LaAu2As2 in I4/mmm by r2SCAN meta-GGA -> real part of the dielectric function at 633 nm 7.8, ε2 at 633 nm 17
Ca-Y-Cu compound CaY2Cu in No. 123 by r2SCAN meta-GGA -> real part of the dielectric function at 633 nm -7.3, ε2 at 633 nm 14
Pd-Cu-Au-Al compound PdCuAuAl in No. 216 by r2SCAN meta-GGA -> real part of the dielectric function at 633 nm -8.9, ε2 at 633 nm 3.1
Sc2IrPd in P4/mmm by r2SCAN meta-GGA -> real part of the dielectric function at 633 nm -2.8, ε2 at 633 nm 12
Y-Au-Zn-Al compound YAu4ZnAl2 in No. 166 by r2SCAN meta-GGA -> real part of the dielectric function at 633 nm -9.8, ε2 at 633 nm 14
yttrium silver antimonide (Y6Ag5Sb) in No. 71 by r2SCAN meta-GGA -> real part of the dielectric function at 633 nm -2.4, ε2 at 633 nm 12
C1 Sc6 Se5 in No. 12 by r2SCAN meta-GGA -> real part of the dielectric function at 633 nm 1.9, ε2 at 633 nm 4.3
magnesium scandium nitride (MgSc5N6) in No. 12 by r2SCAN meta-GGA -> real part of the dielectric function at 633 nm 6.0, ε2 at 633 nm 1.2